With r2SCAN, we obtain for V3Rh (Pm-3n) a lightness in the CIE L*a*b* color space of 86, a CIELAB a* of 0.00, a CIELAB yellow-blue coordinate b* of 4 and a chroma C* of 4.
Calculations on Mn2Co2Ir2AlSi (P-4m2) with r2SCAN yield a 3d-projected local density of states at the Fermi level per eV per manganese atom of 0.45, a 3d-projected local density of states at the Fermi level per eV per cobalt atom of 0.29, a 5d-projected local density of states at the Fermi level per eV per iridium atom of 0.34, a 3p-projected local density of states at the Fermi level per eV per aluminum atom of 0.12 and a 3p-projected local density of states at the Fermi level per eV per silicon atom of 0.10.
With r2SCAN, we obtain for K5(CN2)3 (Im-3m) a volume dependence of the magnetic moment, ∂ln m/∂ln V of 0.07 and a bulk modulus (K) of 34.5 GPa.
With r²SCAN+rVV10, we obtain for C18H16FNO (P21) an E(VB) − E(VB−1) of 0.00 eV.
With r2SCAN, we obtain for LaCoAsN (P4/nmm) an arsenic 4s occupation number per atom of 1.4, an arsenic 4s band centre (filled states only, Fermi level at zero) of -11.89 eV, an arsenic 4p occupation number per atom of 3.2, an arsenic 4p band centre (filled states only, Fermi level at zero) of -4.85 eV, a nitrogen 2p occupation number per atom of 3.9 and a nitrogen 2p band centre (filled states only, Fermi level at zero) of -3.61 eV.
Calculations on Nb6FeRh (I4/mmm) with r2SCAN yield a niobium 4d occupation number per atom of 4.2, a niobium 4d band centre (filled states only, Fermi level at zero) of -2.14 eV, an iron 3d occupation number per atom of 6.7, an iron 3d band centre (filled states only, Fermi level at zero) of -2.41 eV, a rhodium 4d occupation number per atom of 8.1 and a rhodium 4d band centre (filled states only, Fermi level at zero) of -3.48 eV.
Calculations on ScPt6Al (P4/mmm) with r2SCAN yield an imaginary dielectric function ε2 (interband only) at 3 eV of 19 and an imaginary dielectric function ε2 (interband only) at 5 eV of 9.4.
With r2SCAN, we obtain for Mn3GeC (I4/mcm) a 3d-projected local density of states at the Fermi level per eV per manganese atom of 0.43, a 4s-projected local density of states at the Fermi level per eV per germanium atom of 0.008, a 4p-projected local density of states at the Fermi level per eV per germanium atom of 0.12 and a 2p-projected local density of states at the Fermi level per eV per carbon atom of 0.052.
Calculations on ZrMoB3 (Cmcm) with r2SCAN yield a zirconium 4d occupation number per atom of 3.0, a zirconium 4d band centre (filled states only, Fermi level at zero) of -4.02 eV, a molybdenum 4d occupation number per atom of 5.1, a molybdenum 4d band centre (filled states only, Fermi level at zero) of -3.51 eV, a boron 2p occupation number per atom of 2.5 and a boron 2p band centre (filled states only, Fermi level at zero) of -4.95 eV.
With r²SCAN+U, we obtain for BaCrP2O7 (P-1) a theoretical derivative of the smallest direct gap with respect to ln V of -0.92 eV, a volume dependence of the magnetic moment, ∂ln m/∂ln V of 0.00 and a bulk modulus (K) of 50.3 GPa.
With r2SCAN, we obtain for BaSrV4N8 (P-31m) an effective hole mass parallel to the ab plane of 1.5 m_0 and a c-axis hole effective mass of 13 m_0.
Calculations on MgFeV(P2O7)2 (P1) with r²SCAN+U shifted to the HSE06 gap yield a long-wavelength index of refraction of 1.66, an ε_inf of 2.76, a RI at 589 nm of 1.69, an optical birefringence (λ → ∞) of 0.054, a Δn(589 nm) of 0.059 and an Abbe's number of 26.
With r2SCAN, we obtain for SrCu2Au10 (Fmmm) a reflectivity at 450 nm of 49 %, a reflectivity at 550 nm of 59 %, a reflectivity at 633 nm of 69 % and a reflectivity at 650 nm of 71 %.
Calculations on RbMn2Br6 (C2/m) with r²SCAN+U+rVV10 yield a me* (DOS) of 13 m_0, a 300 K effective density of conduction-band states NC of 1.1e+21 cm^-3, an E(next same-spin CB) − E(lowest CB) of 3.15 eV, a hole effective mass of 10 m_0, a hole DOS effective mass of 11 m_0 and an effective valence band density of states (300 K) of 8.6e+20 cm^-3.
With r²SCAN+rVV10, we obtain for CsIn3Br8 (P-3m1) an E(VB) − E(VB−1) of 0.76 eV.
Calculations on Sr2TiRuO6 (P4/mmm) with r2SCAN yield an imaginary dielectric function ε2 (interband only) at 0.5 eV of 0.52, an imaginary dielectric function ε2 (interband only) at 0.75 eV of 0.14, an imaginary dielectric function ε2 (interband only) at 1 eV of 0.05, an imaginary dielectric function ε2 (interband only) at 1.25 eV of 0.04, an imaginary dielectric function ε2 (interband only) at 1.5 eV of 0.05 and an imaginary dielectric function ε2 (interband only) at 2 eV of 1.2.
With r²SCAN+U+rVV10, we obtain for NiS2O6F2 (P-3) a fluorine electric field gradient (Vzz) of 24.7 ×10²¹ V/m² and an EFG asymmetry (F) of 0.00.
With r2SCAN, we obtain for Ti3In (Pm-3n) a magnetic moment per atom of 0.00 Bohr magnetons per atom.
Calculations on Nb14PtSn (Cmmm) with r2SCAN yield a shear modulus of 48.0 GPa, a modulus of elasticity of 132 GPa, a Poisson's ratio ν of 0.38, a density of 9.31 g cm⁻³, a bulk modulus (K) of 181 GPa and a universal elastic anisotropy index of 0.23.
With r2SCAN, we obtain for NiCu3Ga (Cmcm) a 3d-projected local density of states at the Fermi level per eV per nickel atom of 0.61, a 3d-projected local density of states at the Fermi level per eV per copper atom of 0.11, a 4s-projected local density of states at the Fermi level per eV per gallium atom of 0.072 and a 4p-projected local density of states at the Fermi level per eV per gallium atom of 0.41.
With r2SCAN, we obtain for Ti4VSi3 (I4/mcm) a 3d-projected local density of states at the Fermi level per eV per titanium atom of 0.85, a 3d-projected local density of states at the Fermi level per eV per vanadium atom of 1.19 and a 3p-projected local density of states at the Fermi level per eV per silicon atom of 0.095.
Calculations on NaAgCuF6 (P42nm) with HSE06 yield a theoretical band-gap energy of 2.17 eV.
With r2SCAN, we obtain for Ti2Rh (I4/mmm) a reflectivity at 450 nm of 55 %, a reflectivity at 550 nm of 65 %, a reflectivity at 633 nm of 60 % and a reflectivity at 650 nm of 59 %.
Calculations on NbVSb4 (Cm) with r2SCAN yield a niobium 4d occupation number per atom of 4.5, a niobium 4d band centre (filled states only, Fermi level at zero) of -2.27 eV, a vanadium 3d occupation number per atom of 4.0, a vanadium 3d band centre (filled states only, Fermi level at zero) of -1.54 eV, an antimony 5s occupation number per atom of 1.6 and an antimony 5s band centre (filled states only, Fermi level at zero) of -9.49 eV.